Calculated properties

tricarbonyl(1,3-cyclohexadiene)ruthenium adsorbed on amorphous SiO2 with 4.1 Si-CH3 per nm² (molecularly adsorbed at 0.69 per nm²) was studied in ωB97M-V//r2SCAN+rVV10 (remark: not checked against measurements; one small patch, and a learned potential made the glass), where its adsorption energy (negative if bound) equals -0.65 eV.